Simulation summary

Task: estimate the r²SCAN+rVV10 result for Ba6Ca2As2Te5 [R-3m].
Answer: E_form -1.9 eV per atom

Q: What does evGW0 from r²SCAN give for Mg19GeSe6S14 [I4/m]?
A: The evGW0 direct band gap is 3.81 eV.